DFT results

* Fr3TeSe [P-6]: r²SCAN+rVV10 5s orbital population per Te atom (occupied states) 1.9, normalized first moment of the occupied Te 5s projected density of states about the VBM -9.18 eV, 5p orbital population per Te atom (occupied states) 5.3, normalized first moment of the occupied Te 5p projected density of states about the VBM -0.54 eV, 4p orbital population per Se atom (occupied states) 4.8, normalized first moment of the occupied Se 4p projected density of states about the VBM -1.70 eV
* Sn4SiAs6 [Cc]: r²SCAN+rVV10 5s orbital population per Sn atom (occupied states) 1.5, occupied Sn 5s band centre relative to EF -7.51 eV, 5p orbital population per Sn atom (occupied states) 2.2, 3p orbital population per Si atom (occupied states) 2.5, 4s orbital population per As atom (occupied states) 1.7, occupied As 4s band centre relative to EF -10.79 eV
* C9H12N2O2S [P21]: r²SCAN+rVV10 2p orbital population per C atom (occupied states) 2.9, normalized first moment of the occupied C 2p projected density of states about the VBM -4.35 eV, 1s orbital population per H atom (occupied states) 0.7, normalized first moment of the occupied H 1s projected density of states about the VBM -5.38 eV, 2p orbital population per O atom (occupied states) 4.8, normalized first moment of the occupied O 2p projected density of states about the VBM -3.62 eV
* Rb6Br5F [C2/m]: r²SCAN+rVV10 4p orbital population per Rb atom (occupied states) 6.0, normalized first moment of the occupied Rb 4p projected density of states about the VBM -8.82 eV, 4p orbital population per Br atom (occupied states) 5.8, normalized first moment of the occupied Br 4p projected density of states about the VBM -0.47 eV, 2p orbital population per F atom (occupied states) 5.8, normalized first moment of the occupied F 2p projected density of states about the VBM -1.22 eV
* OsPuB4 [Pbam]: r2SCAN meta-GGA 6d orbital population per Pu atom (occupied states) 2.4, occupied Pu 6d band centre relative to EF -4.94 eV, 5f orbital population per Pu atom (occupied states) 5.3, occupied Pu 5f band centre relative to EF -1.09 eV, 5d orbital population per Os atom (occupied states) 6.6, occupied Os 5d band centre relative to EF -3.71 eV
* PrErS3 [P21/m]: r2SCAN meta-GGA 5d orbital population per Pr atom (occupied states) 1.8, 5d orbital population per Er atom (occupied states) 1.8, 3p orbital population per S atom (occupied states) 4.7, normalized first moment of the occupied S 3p projected density of states about the VBM -2.19 eV
* Zn4Au2Cu3 [C2/m]: r2SCAN meta-GGA 3d orbital population per Cu atom (occupied states) 9.8, occupied Cu 3d band centre relative to EF -3.11 eV, 5d orbital population per Au atom (occupied states) 9.8, occupied Au 5d band centre relative to EF -5.46 eV, 3d orbital population per Zn atom (occupied states) 10, occupied Zn 3d band centre relative to EF -7.87 eV
* niobium indium carbide MAX phase: r2SCAN meta-GGA 4d orbital population per Nb atom (occupied states) 4.1, occupied Nb 4d band centre relative to EF -3.14 eV, 5s orbital population per In atom (occupied states) 1.1, occupied In 5s band centre relative to EF -6.04 eV, 5p orbital population per In atom (occupied states) 2.1, occupied In 5p band centre relative to EF -3.31 eV
* Bi2Pd4Zr3Sb2 [I-42m]: r2SCAN meta-GGA 6p orbital population per Bi atom (occupied states) 3.6, normalized first moment of the occupied Bi 6p projected density of states about the VBM -2.91 eV, 5s orbital population per Sb atom (occupied states) 1.6, normalized first moment of the occupied Sb 5s projected density of states about the VBM -9.48 eV, 5p orbital population per Sb atom (occupied states) 3.7, normalized first moment of the occupied Sb 5p projected density of states about the VBM -2.61 eV
* bonattite (CuSO4·3H2O): r²SCAN+U 3d orbital population per Cu atom (occupied states) 9.2, normalized first moment of the occupied Cu 3d projected density of states about the VBM -3.17 eV, 1s orbital population per H atom (occupied states) 0.4, normalized first moment of the occupied H 1s projected density of states about the VBM -7.37 eV, 3p orbital population per S atom (occupied states) 1.2, normalized first moment of the occupied S 3p projected density of states about the VBM -6.03 eV
* CsPbB3F12 [Cm]: r2SCAN meta-GGA 5p orbital population per Cs atom (occupied states) 6.0, normalized first moment of the occupied Cs 5p projected density of states about the VBM -3.88 eV, 6s orbital population per Pb atom (occupied states) 1.9, normalized first moment of the occupied Pb 6s projected density of states about the VBM -3.20 eV, 6p orbital population per Pb atom (occupied states) 0.6, normalized first moment of the occupied Pb 6p projected density of states about the VBM -2.89 eV
* Ga12PdSm2 [P4/nbm]: r2SCAN meta-GGA 5d orbital population per Sm atom (occupied states) 2.2, occupied Sm 5d band centre relative to EF -2.73 eV, 4d orbital population per Pd atom (occupied states) 9.2, occupied Pd 4d band centre relative to EF -4.37 eV, 4s orbital population per Ga atom (occupied states) 1.0, occupied Ga 4s band centre relative to EF -6.73 eV
* Ga8In6Mg [R-3]: r2SCAN meta-GGA 4p orbital population per Ga atom (occupied states) 2.0, occupied Ga 4p band centre relative to EF -3.65 eV
* Pd2La3Ge4 [C2/m]: r2SCAN meta-GGA 5d orbital population per La atom (occupied states) 2.0, occupied La 5d band centre relative to EF -2.21 eV, 4f orbital population per La atom (occupied states) 0.2, occupied La 4f band centre relative to EF -1.58 eV, 4d orbital population per Pd atom (occupied states) 9.2, occupied Pd 4d band centre relative to EF -3.27 eV
* Pt5NiNb [P4/mmm]: r2SCAN meta-GGA 4d orbital population per Nb atom (occupied states) 4.1, occupied Nb 4d band centre relative to EF -3.74 eV, 3d orbital population per Ni atom (occupied states) 8.6, occupied Ni 3d band centre relative to EF -2.21 eV, 5d orbital population per Pt atom (occupied states) 8.9, occupied Pt 5d band centre relative to EF -3.60 eV
* Hf3CTe [Cmcm]: r2SCAN meta-GGA 5d orbital population per Hf atom (occupied states) 3.1, occupied Hf 5d band centre relative to EF -2.94 eV, 2p orbital population per C atom (occupied states) 3.3, occupied C 2p band centre relative to EF -3.92 eV, 5s orbital population per Te atom (occupied states) 1.6, occupied Te 5s band centre relative to EF -13.57 eV
* WO2F2 [Cc]: r²SCAN+rVV10 5d orbital population per W atom (occupied states) 2.9, normalized first moment of the occupied W 5d projected density of states about the VBM -4.60 eV, 2p orbital population per O atom (occupied states) 4.7, normalized first moment of the occupied O 2p projected density of states about the VBM -2.67 eV, 2p orbital population per F atom (occupied states) 5.5, normalized first moment of the occupied F 2p projected density of states about the VBM -3.40 eV
* Zr3Y2CaN6 [C2/m]: r2SCAN meta-GGA 4d orbital population per Y atom (occupied states) 1.6, occupied Y 4d band centre relative to EF -3.83 eV, 4d orbital population per Zr atom (occupied states) 2.2, occupied Zr 4d band centre relative to EF -4.25 eV, 2p orbital population per N atom (occupied states) 4.2, occupied N 2p band centre relative to EF -4.16 eV
* Cs4B9S9 [P-1]: r2SCAN meta-GGA 5p orbital population per Cs atom (occupied states) 6.0, normalized first moment of the occupied Cs 5p projected density of states about the VBM -7.62 eV, 2p orbital population per B atom (occupied states) 2.4, 3p orbital population per S atom (occupied states) 4.5, normalized first moment of the occupied S 3p projected density of states about the VBM -2.13 eV
* WLu2O6 [C2/c]: r2SCAN meta-GGA 2p orbital population per O atom (occupied states) 4.9, normalized first moment of the occupied O 2p projected density of states about the VBM -3.15 eV
* TcCdO4I [C2/m]: r2SCAN meta-GGA 5p orbital population per I atom (occupied states) 5.5, normalized first moment of the occupied I 5p projected density of states about the VBM -1.23 eV
* VMnNiS4 [Imma]: r2SCAN meta-GGA 3p orbital population per S atom (occupied states) 4.7, occupied S 3p band centre relative to EF -3.87 eV
* Na2Fe(SO4)2·2H2O [P21/c]: r²SCAN+U 3d orbital population per Fe atom (occupied states) 6.2, normalized first moment of the occupied Fe 3d projected density of states about the VBM -3.12 eV, 1s orbital population per H atom (occupied states) 0.4, normalized first moment of the occupied H 1s projected density of states about the VBM -8.70 eV, 3p orbital population per S atom (occupied states) 1.2, normalized first moment of the occupied S 3p projected density of states about the VBM -7.62 eV
* Zn3AgCa2 [Fmmm]: r2SCAN meta-GGA 4d orbital population per Ag atom (occupied states) 9.9, occupied Ag 4d band centre relative to EF -5.10 eV, 3d orbital population per Zn atom (occupied states) 10, occupied Zn 3d band centre relative to EF -7.38 eV
* La3Ge2Si4 [C2/m]: r2SCAN meta-GGA 4p orbital population per Ge atom (occupied states) 2.7, occupied Ge 4p band centre relative to EF -3.58 eV, 3p orbital population per Si atom (occupied states) 2.7, occupied Si 3p band centre relative to EF -3.69 eV
* GaCrVO6 [P42nm]: r²SCAN+U 4s orbital population per Ga atom (occupied states) 0.5, normalized first moment of the occupied Ga 4s projected density of states about the VBM -6.71 eV, 4p orbital population per Ga atom (occupied states) 0.7, normalized first moment of the occupied Ga 4p projected density of states about the VBM -4.89 eV, 3d orbital population per Cr atom (occupied states) 3.9, normalized first moment of the occupied Cr 3d projected density of states about the VBM -3.29 eV
* Pd8Mg2Sb [Immm]: r2SCAN meta-GGA 4d orbital population per Pd atom (occupied states) 9.5, occupied Pd 4d band centre relative to EF -2.67 eV, 5s orbital population per Sb atom (occupied states) 1.5, occupied Sb 5s band centre relative to EF -10.37 eV, 5p orbital population per Sb atom (occupied states) 3.2, occupied Sb 5p band centre relative to EF -4.54 eV
* DyPd2Ge [Pnma]: r2SCAN meta-GGA 5d orbital population per Dy atom (occupied states) 2.0, occupied Dy 5d band centre relative to EF -2.87 eV, 4d orbital population per Pd atom (occupied states) 9.3, occupied Pd 4d band centre relative to EF -3.57 eV, 4s orbital population per Ge atom (occupied states) 1.3, occupied Ge 4s band centre relative to EF -9.48 eV
* Ni2CaO4 [C2/m]: r²SCAN+U 3d orbital population per Ni atom (occupied states) 8.1, normalized first moment of the occupied Ni 3d projected density of states about the VBM -3.81 eV, 2p orbital population per O atom (occupied states) 5.1, normalized first moment of the occupied O 2p projected density of states about the VBM -3.35 eV
* Pt7MgSi2 [I4/mmm]: r2SCAN meta-GGA 5d orbital population per Pt atom (occupied states) 9.1, occupied Pt 5d band centre relative to EF -3.60 eV, 3p orbital population per Si atom (occupied states) 2.8, occupied Si 3p band centre relative to EF -5.44 eV
* C10H6Br6HgN2 [C2/m]: r²SCAN+rVV10 5d orbital population per Hg atom (occupied states) 10, normalized first moment of the occupied Hg 5d projected density of states about the VBM -5.42 eV, 2p orbital population per C atom (occupied states) 2.7, normalized first moment of the occupied C 2p projected density of states about the VBM -5.60 eV, 2p orbital population per N atom (occupied states) 3.5, normalized first moment of the occupied N 2p projected density of states about the VBM -4.62 eV
* Ca6Zn5Ga [Cmmm]: r2SCAN meta-GGA 3d orbital population per Zn atom (occupied states) 10, occupied Zn 3d band centre relative to EF -7.19 eV, 4s orbital population per Ga atom (occupied states) 1.7, occupied Ga 4s band centre relative to EF -5.70 eV, 4p orbital population per Ga atom (occupied states) 3.5, occupied Ga 4p band centre relative to EF -1.21 eV